First-principles data

| compound | space group | case | method | remark | result |
|---|---|---|---|---|---|
| OsAl | Pm-3m | zinc substituting for osmium (Zn_Os), Δμi ≤ 0 and vacancy E_f ≥ 0 as the only bounds on the rich limits, no limits from other compounds | optB86b-vdW on r²SCAN geometries | not checked against measurements | solution energy of Zn under Os-rich conditions, relative to bulk Zn 0.37 eV; solution energy of Zn under Al-rich conditions, relative to bulk Zn -0.36 eV |
| zircon (ZrSiO4) | - | complex formed by nitrogen substituting for oxygen and lanthanum substituting for zirconium (N_O–La_Zr), net charge 0, S = 1 spin state, roughly Cs-symmetric | PBEsol on HSE06 geometries | such values missed their lab check; the ground state is unsure; not corrected for spin contamination | spin-spin contribution to the zero-field splitting D 34775 MHz; magnitude of the transverse zero-field splitting from dipolar spin-spin coupling alone 270 MHz |
| HfZrO4 (HZO) | Pc | complex formed by tungsten substituting for hafnium and aluminum substituting for zirconium (W_Hf–Al_Zr), polar orthorhombic phase, Hf and Zr in alternate (001) planes, charge +2, spin 1/2, about C1 symmetry, nucleus: Zr with 7 O at 2.06 to 2.30 Å, 3.64 Å from the atom with the most spin | PBEsol on HSE06 geometries | - | ⁹¹Zr nuclear quadrupole coupling constant (NQCC) -16.9 MHz; ∫(ρ↑ − ρ↓) dV over the atom's Voronoi cell 0.000 electrons |
| γ-InSe in space group R3m with Si on 3.12% of its In sites, N(Si) = 5.3×10²⁰ cm⁻³ | - | layered bulk, q = 0 dopants in a periodic supercell, site adjacent to 3 Se and 1 In on the +z side of its layer, cell fixed at the host r2SCAN+rVV10 lattice, dopant site 3m, spin-orbit coupling not included | r²SCAN on r²SCAN+rVV10 geometries | not checked against measurements; another form is close in energy, and other methods may prefer it | εF − εc for rigid undoped-host bands at matched electron concentration 0.771 eV; rigid-band density of states at the Fermi level of the undoped host at the same electron concentration 4.9e+21 per eV per cm³ |
| bilayer of GaSe-type GaInS2 (S-In-Ga-S from the bottom) on PtSe2 midway between AbC AbbA and AbC BccB stacking | - | stacking sequence read from the bottom up, capital letters denote anions, lattice-matched by strain | r²SCAN+rVV10 | not checked against measurements | energy relative to AbC AbbA stacking 13.63 meV per unit cell; interlayer distance between facing atomic planes 3.221 Å; electrostatic potential offset between vacuum plateaus (top minus bottom) 456.9 mV |
| amorphous-phase CaMgSi2O6 | - | one triplet O2 molecule | r²SCAN+rVV10 | not checked against measurements; a learned potential made the glass; the search can miss sites where the gas takes an electron or reacts | solution energy at the most stable site (relative to the free gas, negative if bound, median of 5 cells) 0.23 eV; zero-point-corrected solution energy at the lowest-energy site (gas-phase reference, negative when bound, median over 5 cells) 0.28 eV |
| single Co adatom on Ti-substituted Ta(110) (Ti in 1/4 of the top layer) | - | - | r²SCAN+rVV10 | not checked against measurements; functionals disagree on its spin; the slab's magnetism may be an artefact; the added element's arrangement is assumed | lowest hopping diffusion barrier 0.483 eV; activation energy for adatom exchange with a surface atom 1.433 eV |
| clean (100) facet of TiC | - | ordered monolayer of the phosphonic acid C8H19O3P (R-PO(OH)2 → RPO3H* + ½ H2, R = octyl), 3.06 molecules/nm², 2 per cell | optB88-vdW on rev-vdW-DF2 geometries | not checked against measurements; noisy by about 0.05 eV | work function of the bare surface 4.70 eV |
| clean monoclinic HfO2(001) surface | - | C atom (in CHO2; bonded to H and 2 O) of reacted HCOOH (split into CHO2 (on Hf) and H (on O)), 0.95 nm⁻² coverage | r²SCAN on r²SCAN+rVV10 geometries | the surface is metastable, as it has a lower form; other products may be lower | Bader atomic charge q(C) in the electronic ground state 1.69 e |
| a-In–Ga–Zn–O with cation ratio In:Ga:Zn = 2:3:1 | - | O atom (bonded to 2 In and 1 Ga at 1.92 to 2.04 Å), defect-free quenched configuration #8 | r²SCAN | such values missed their lab check; a learned potential made the glass | ¹⁷O quadrupolar coupling constant C_Q 5.07 MHz; asymmetry parameter η of the electric field gradient tensor 0.42 |
| amorphous ZrO2 between TiN(001) electrodes with 5.2 more O per nm² | - | Ti atom (bonded to 1 O at 1.97 Å and 5 N at 2.10 to 2.15 Å; 2.0 Å from the defect's centre; in the electrode's outer plane) at an O vacancy (2.0 Å into the amorphous ZrO2 from the electrode's outer plane) in a stack | r²SCAN | one small model of the interface; includes a wider rearrangement of the stack; atoms move off their sites; the defect has rebonded away from its first site | net atomic charge of Ti from Bader analysis of the ground state 2.03 e |
| SiH3CH3 adsorbed on Si-terminated CoSi2(111) precovered with 3.4 acac per nm² | - | 1.49 nm² cell, acac: acetylacetonate | optB88-vdW//rev-vdW-DF2 | the same calculation in rev-vdW-DF2 missed its lab check on clean surfaces; the surface itself rearranges; the layer has a lower arrangement that the search missed; the clean surface's cell may differ in width | change in adsorption energy relative to the clean surface (positive = weaker binding) 0.61 eV |
| clean Si(111)-2×2 with adatoms | - | band of the antisymmetric As-H stretch of AsH2 bonded to Si (one mode per cell) at the reacting site after the step AsH3(g) → AsH2* + H* (at an adatom and the nearest rest atom (bare Si and bare Si)), 1.5 nm² per periodic cell | r²SCAN+rVV10 | the product may have lower forms | ⟨d⟩ of the stretching bonds 1.521 Å; k∥ (Cartesian, interatomic, along the bond) 16.8 eV/Å² |
| gaseous RuCl(CO)3 | - | name: tricarbonylchlororuthenium | binary-encounter-Bethe (BEB) theory on G0W0 levels//ωB97X-D3(BJ) | not checked against measurements | Maxwellian electron-impact ionization rate coefficient at Te = 2 eV 5.5e-16 m³/s; Maxwellian electron-impact ionization rate coefficient at Te = 3 eV 4.1e-15 m³/s; Maxwellian electron-impact ionization rate coefficient at Te = 5 eV 2.5e-14 m³/s; Maxwellian electron-impact ionization rate coefficient at Te = 10 eV 1.2e-13 m³/s |
| Ge(100)-(2×1) with each dimer carrying OH on one atom and H on the other, OH always on the same side of the row | - | reaction O-H* + Si2Cl6 → O-Si(SiCl3)Cl2* + HCl (first ligand exchange; SiCl3 = trichlorosilyl), in-plane supercell area 1.28 nm² | HSE06-D3(BJ)//r²SCAN+rVV10 | r2SCAN+rVV10 missed its lab check on barriers; a barrierless path may exist; a lower path may exist | activation barrier relative to the adsorbed state 0.33 eV; transition state energy with respect to the isolated reactants -0.54 eV; Eb,rev referenced to the adsorbed products 0.56 eV; ΔE‡_overall, largest rise from any state to a subsequent one, desorption step included 0.33 eV |
| Al2O3 layer on the (0001) surface of GaN | - | O atom (bonded to 3 Al at 1.81 to 1.88 Å; 5.4 Å from the defect's centre; 3.2 Å into the amorphous Al2O3 from the interface at the Ga face (0001) of GaN) at an O vacancy (charge 0; 1.1 Å into the amorphous Al2O3 from the interface at the Ga face (0001) of GaN) in a stack | r²SCAN ΔSCF on HSE06 geometries | atoms' shifts narrowly missed their lab check; one small model of the interface; the glass has partly ordered; not converged with the cell's size | EB − ⟨EB⟩ for O 1s (average taken inside the amorphous Al2O3 without the defect) -0.50 eV |
| HfSiO4 | I41/amd | Si on Hf's site next to Si on Hf's site, charge -1, spin 1/2, about C1 symmetry, nucleus: Si with 4 O at 1.67 to 2.07 Å, part of the defect and with the most spin | PBEsol on HSE06 geometries | this charge is never the stable one | ∫(ρ↑ − ρ↓) dV over the atom's Voronoi cell 0.543 electrons |
| CaF2 (calcium fluoride) | Fm-3m | rhenium substituting for calcium (Re_Ca) | HSE | spin-orbit coupling matters here, and is left out; less sure for a partly filled d or f shell; the carriers may be the host's own; a charge may not be stable; the host's gap may be too narrow | charge-state transition level (4+/3+) referenced to the VBM 0.92 eV; charge-state transition level (4+/3+) under the CBM 8.53 eV |
| monoclinic gallia | - | beryllium substituting for gallium (Be_Ga), charge 0, spin 1/2, on the Ga site with 4 O at a mean 1.84 Å, about Cs symmetry, nucleus: O with 1 Be at 1.98 Å and 2 Ga at 2.09 Å, with the most spin | HSE | - | ¹⁷O HFC principal value Aii (lowest in magnitude) 81.5 MHz; ¹⁷O principal hyperfine coupling constant (middle by magnitude) 82.5 MHz; largest-magnitude principal value of the ¹⁷O hyperfine tensor -319 MHz; A_iso^core(¹⁷O) 115 MHz |
| a-In–Ga–Zn–O with cation ratio In:Ga:Zn = 3:1:2 | - | O atom (neighbours Zn at 1.89 Å (which has 4 O), Zn at 1.91 Å (5 O), In at 2.10 Å (6 O); 3.59 Å from the defect) at an O vacancy with one H 3.3 Å away (charge -1; as H on metal; the missing O was bonded to 3 In and 1 Zn; the metals nearest to the vacant site are In at 1.7 Å, In at 2.1 Å, In at 2.5 Å, In at 2.7 Å and Zn at 3.7 Å) | HSE06 on r²SCAN geometries | such values missed their lab check; a learned potential made the glass; it may ionize in a larger cell; metals trap two of the electrons, and in HSE06 such forms are almost never as stable as charge +1 | ¹⁷O quadrupolar coupling constant C_Q 3.72 MHz; asymmetry parameter η of the electric field gradient tensor 0.55 |
| TiTaN2 | I41/amd | Be on Ta's site, an ordered alloy | r²SCAN | - | Be Bader charge 1.74 e; local magnetic moment on Be 0 μB; V_rel -3.1 Å³; d_min(Be-N) 1.71 Å |
| α-cristobalite SiO2(101) surface with 4.9 single silanols/nm² | - | etch step (*O)SiF3 + HF(g) + H2O(g) → *OH + H2O(g) + SiF4(g) (HF breaking the last Si-O back bond, with H2O as the proton's relay), A_cell = 1.63 nm² | r²SCAN+rVV10 | - | Δμ⊥ per cell (outward positive, post-step minus pre-step surface, any gas product gone) 0.12 e Å |
| short-circuited Cr(110)/Pca2_1-Hf0.5Zr0.5O2(001)/Cr(110) heterostructure | - | 8 cation planes thick, ordered alloy, bcc Cr strained to fit the film, abrupt single-domain model, polarization counted from cubic fluorite, polarized from bottom to top, with one O moved from the film's outermost layer into the electrode at the top interface, one per 79 Å², neutral cell | RPBE on r²SCAN+rVV10 geometries | the same calculation in r2SCAN+rVV10 missed its lab check; the electrode is strained by up to 5.4% | energy to remove that O from the film and insert it into the electrode 2.98 eV |
| wurtzite ZnO co-doped with Na (8.33% of cation sites) and B (8.33% of cation sites) | - | σ = 0, single SQS configuration, Zn40Na4B4O48 | HSE | not checked against measurements | lattice parameter a 3.259 Å; c 5.146 Å |
| V_Ga near the interface of SiO2 on the polar faces of GaN | - | depth 1.2 Å in GaN, interface 2 = N-polar (000-1) GaN meeting SiO2, 4 N nearest neighbours | HSE | one site in one model; the defect moves or rebonds away from this site; this method missed its lab check | 14N isotropic hyperfine interaction at the main spin-bearing atom, charge state -2 38.6 MHz |
| the reaction Mo(C6H6)2(NH3)* → Mo(C6H6)(NH3)* + C6H6* on Mo/N-terminated β-Mo2N(001) | - | - | harmonic transition-state theory on optB88-vdW//rev-vdW-DF2 | the same calculation in rev-vdW-DF2 missed its lab check on barriers; an adsorbate's ring lies on the surface, and has nearly left its metal; close to its periodic image, so may depend on the cell's size | base-10 logarithm of the per-site reverse rate constant in s⁻¹ at 300 °C and unit coverages 3.1 |
| 4H-silicon carbide | P6_3mc | complex formed by a nitrogen interstitial defect and phosphorus substituting for silicon (N_i–P_Si), 4H polytype, charge +1, C1 symmetry, atom: the defect's N, with 1 C and 2 Si as neighbours | r²SCAN | - | highest single-atom vibrational wavenumber with all other atoms frozen 1020 cm^-1; Einstein wavenumber along the intermediate principal axis (all other atoms fixed) 898 cm^-1; lowest vibrational wavenumber from the single-atom partial Hessian (all other atoms frozen) 351 cm^-1 |
| the aqueous cleavage of the In-As bond of In(OH)2(H2O)-AsH2 (a cluster model of InAs) by HCl | - | 3 further explicit waters, etchant at 1 mol/L, its parts already together, a path on which the metal first binds the new group | ωB97M-V/C-PCM//B3LYP-D4 | this method missed its lab check; in ωB97M-V/SMD it lies below a neighboring minimum, so is no barrier from that side; includes the metal's uptake of water; the metal may hold too few waters | ΔG(TS3, In–As cleavage) vs. separated reactants at 25 °C -39.4 kJ mol⁻¹ |
| CH2CHCH* → CHCHCH* + H* on Al/Cu-terminated θ-CuAl2(101) | - | - | harmonic transition-state theory on rev-vdW-DF2 | this method missed its lab check on barriers; the surface itself rearranges | log10 of the forward rate coefficient in s⁻¹ at 200 °C 2.0; log10 of the forward rate coefficient in s⁻¹ at 300 °C 4.0; log10 of the forward rate coefficient in s⁻¹ at 400 °C 5.3; base-10 logarithm of the per-site reverse rate constant in s⁻¹ at 300 °C and unit coverages 5.6 |
| the aqueous conversion of [In(C4H4O6)(OH)(H2O)4] (octahedral, singlet, ligand bound by 1 carboxyl O, protonated at alcohol O ×2) to [In(C4H4O6)(OH)(H2O)3] (octahedral, singlet, ligand bound by 1 alcohol OH and 1 carboxyl O, protonated at alcohol O and coordinated alcohol O) | - | balanced by liquid water; ligand, in any protonation state: L-tartrate | PBE0-D3(BJ)/SMD//B3LYP-D4 with no outer waters | not checked against measurements | Gibbs energy change under standard-state conditions at 25 °C 5.5 kJ mol⁻¹ |
| gas-phase conversion of Ta(CH3O)5 to Ta(CH3O)4(SiH3) via silylation by Si2H6 with release of SiH3OCH3 | - | - | transition-state theory with Eckart tunneling on ωB97M-V//ωB97X-D3(BJ) | not checked against measurements | log₁₀ of the rate coefficient in cm³ molecule⁻¹ s⁻¹ at 100 °C in the high-pressure limit -27.1; log₁₀ of the rate coefficient in cm³ molecule⁻¹ s⁻¹ at 200 °C in the high-pressure limit -24.7; log₁₀ of the rate coefficient in cm³ molecule⁻¹ s⁻¹ at 300 °C in the high-pressure limit -23.1; log₁₀ of the rate coefficient in cm³ molecule⁻¹ s⁻¹ at 400 °C in the high-pressure limit -22.0 |
| nitrided SiO2 film on the polar 4H-SiC surfaces | - | Si atom (bonded to 2 O at 1.57 to 1.60 Å, 1 H at 1.64 Å and 1 N at 1.66 Å; 3.0 Å from the defect's centre; 1.4 Å into the amorphous SiO2 from the interface at the Si face (0001) of 4H-SiC) at an O vacancy (charge +1; spin moment 1 μB; 2.0 Å into the amorphous SiO2 from the interface at the Si face (0001) of 4H-SiC) in a stack | r²SCAN ΔSCF on HSE06 geometries | atoms' shifts narrowly missed their lab check; one small model of the interface; the mean of any spin-split line; atoms move off their sites; the carrier is trapped on other atoms nearby; the frozen core made Si's shifts 12% too large in test molecules; includes this model's interface dipole | Si 2p core-level shift (CLS) referenced to the average binding energy inside the 4H-SiC with the defect absent 2.52 eV |